Relaxed structures from a DFT study of NH2 adsorbed on amorphous Ta2O5 with 4.7 OH per nm²

They can include metastable forms and reference structures, such as a clean host or a free molecule. Learned potentials proposed many of the starting structures, and made any amorphous part.

A slab (H14NO66Ta24, net moment 1 μB), relaxed in r2SCAN+rVV10 with the first 49 atoms held:
105
Lattice="11.1278 0 0 -0.443 11.4116 0 0 0 29" pbc="T T F"
H 3.724 9.519 5
H 2.882 7.387 5.176
O 2.842 9.295 5.318
O 2.924 6.495 5.567
H 0.595 9.244 5.573
H 1.855 0.684 6.546
O 0.745 9.534 6.479
H 6.773 5.905 6.679
O 9.882 7.999 6.74
O 7.698 6.181 6.752
O 4.599 10.291 6.785
O 2.536 0.328 7.125
O 4.84 5.154 7.054
Ta 2.679 9.712 7.248
Ta 3.183 6.081 7.387
O 7.596 0.341 7.471
O 9.711 10.951 7.577
H 5.228 4.593 7.747
O 1.61 5.16 7.701
O 10.525 2.332 7.774
O 10.202 5.142 7.752
Ta 9.133 6.652 7.841
O 3.209 7.957 7.753
Ta 5.841 0.005 8.033
O 1.934 2.64 7.963
Ta 10.502 9.309 8.037
O 4.866 1.625 8.154
Ta 9.224 1.087 8.33
Ta 0.371 3.85 8.551
O 7.918 2.576 8.663
O 1.227 9.525 8.707
Ta 3.028 1.444 8.814
O 8.508 8.423 8.819
O 3.427 10.754 8.916
O -0.254 7.551 9.128
O 3.652 5.793 9.381
O 8.093 5.995 9.474
O 5.946 4.169 9.618
O 5.814 10.594 9.649
Ta 7.89 4.029 9.814
O 9.86 3.814 9.904
O 9.649 0.663 10.041
O 5.704 8.032 9.97
O 10.435 9.963 10.014
O 1.763 1.004 10.234
O 3.557 2.826 10.165
O 1.224 3.877 10.188
Ta 7.494 7.897 10.373
O 2.809 8.551 10.393
Ta 0.816 8.428 10.543
Ta 4.331 4.608 10.55
Ta 4.376 9.521 10.606
Ta -0.197 11.404 11.212
O 1.219 6.743 11.392
O 7.72 9.407 11.463
O 3.781 11.23 11.506
O -0.05 2.022 11.57
O 7.981 3.496 11.57
Ta 1.932 2.726 11.719
O 10.237 8.098 11.746
O 1.005 9.984 11.714
O 5.389 5.479 11.903
Ta 10.002 3.57 11.996
O 2.915 4.617 11.961
O 9.929 5.419 12.011
O 7.705 6.83 12.009
O 4.83 9.018 12.335
O 3.558 2.329 12.71
O 9.73 11.101 12.701
O 1.651 0.877 12.761
O 0.767 3.923 12.825
Ta 1.742 5.847 13.008
Ta 3.512 0.41 13.08
Ta 9.648 7.008 13.089
O 3.001 7.244 13.212
Ta 8.217 10.16 13.155
O 6.752 11.335 13.24
Ta 6.505 5.939 13.339
O 9.309 3.154 13.718
O 0.144 6.589 13.961
O 8.662 8.486 13.969
O 2.924 10.119 14.026
Ta 3.998 8.562 14.133
O 8.343 5.724 14.204
O 5.628 7.223 14.248
O 6.337 4.286 14.296
O 4.886 0.835 14.444
O 2.353 5.188 14.783
H 3.078 4.561 14.875
Ta 8.044 3.847 15.048
Ta 6.585 0.385 15.065
O 5.462 9.707 15.085
O 8.036 10.754 15.173
O 7.459 2.044 15.299
H 10.756 4.987 15.323
H 6.129 9.106 15.437
N 10.221 4.17 15.642
H 10.883 3.402 15.751
H 2.998 6.939 15.806
O 3.362 7.84 15.78
H 8.406 10.273 15.916
O 7.766 4.391 16.845
O 6.358 0.132 16.954
H 5.462 10.796 17.35
H 8.391 4.575 17.547

A slab (H14NO66Ta24, net moment 1 μB), relaxed in r2SCAN+rVV10 with the first 49 atoms held:
105
Lattice="11.1278 0 0 -0.443 11.4116 0 0 0 29" pbc="T T F"
H 3.724 9.519 5
H 2.882 7.387 5.176
O 2.842 9.295 5.318
O 2.924 6.495 5.567
H 0.595 9.244 5.573
H 1.855 0.684 6.546
O 0.745 9.534 6.479
H 6.773 5.905 6.679
O 9.882 7.999 6.74
O 7.698 6.181 6.752
O 4.599 10.291 6.785
O 2.536 0.328 7.125
O 4.84 5.154 7.054
Ta 2.679 9.712 7.248
Ta 3.183 6.081 7.387
O 7.596 0.341 7.471
O 9.711 10.951 7.577
H 5.228 4.593 7.747
O 1.61 5.16 7.701
O 10.525 2.332 7.774
O 10.202 5.142 7.752
Ta 9.133 6.652 7.841
O 3.209 7.957 7.753
Ta 5.841 0.005 8.033
O 1.934 2.64 7.963
Ta 10.502 9.309 8.037
O 4.866 1.625 8.154
Ta 9.224 1.087 8.33
Ta 0.371 3.85 8.551
O 7.918 2.576 8.663
O 1.227 9.525 8.707
Ta 3.028 1.444 8.814
O 8.508 8.423 8.819
O 3.427 10.754 8.916
O -0.254 7.551 9.128
O 3.652 5.793 9.381
O 8.093 5.995 9.474
O 5.946 4.169 9.618
O 5.814 10.594 9.649
Ta 7.89 4.029 9.814
O 9.86 3.814 9.904
O 9.649 0.663 10.041
O 5.704 8.032 9.97
O 10.435 9.963 10.014
O 1.763 1.004 10.234
O 3.557 2.826 10.165
O 1.224 3.877 10.188
Ta 7.494 7.897 10.373
O 2.809 8.551 10.393
Ta 0.827 8.52 10.515
Ta 4.326 4.612 10.552
Ta 4.399 9.508 10.63
Ta 0.211 0.026 11.236
O -0.049 2.034 11.524
O 1.241 6.825 11.484
O 7.762 9.341 11.494
O 3.802 11.184 11.514
O 8.017 3.545 11.598
Ta 1.956 2.704 11.715
O 10.394 8.024 11.748
O 1.022 10.04 11.695
O 10.041 5.429 11.949
O 5.377 5.537 11.87
Ta 10.059 3.589 11.976
O 2.912 4.631 11.959
O 7.757 6.778 11.976
O 4.792 8.924 12.352
O 3.565 2.288 12.66
O 9.705 11.147 12.712
O 1.614 0.899 12.769
O 0.805 3.877 12.866
Ta 3.485 0.357 13.08
Ta 9.696 6.945 13.112
O 6.651 11.267 13.089
Ta 1.83 5.758 13.213
Ta 8.191 10.206 13.236
Ta 6.536 5.931 13.29
O 3.079 7.073 13.364
O 9.431 3.145 13.736
O 8.745 8.434 13.89
O 0.183 6.561 13.989
O 2.844 10.031 13.96
O 6.295 4.253 14.199
O 8.368 5.657 14.15
Ta 4.091 8.624 14.228
O 5.754 7.226 14.284
O 4.829 0.766 14.387
Ta 7.983 3.648 14.831
O 2.381 5.046 14.914
Ta 6.538 0.151 15.02
O 5.322 9.75 15.103
O 7.894 10.595 15.121
O 7.404 1.935 15.17
H 1.978 4.261 15.295
H 6.778 7.88 15.635
H 3.072 6.937 15.879
O 3.457 7.822 15.854
H 7.705 9.263 15.933
N 7.409 8.309 16.338
H 8.215 7.708 16.475
O 8.44 4.194 16.596
O 6.287 0.237 16.946
H 6.898 8.437 17.205
H 8.371 3.58 17.333
H 5.21 11.083 17.39
